r²SCAN+rVV10, averaged at 300 K run on cubic NaTaO3 finished: mean hole mass = 1.932 mₑ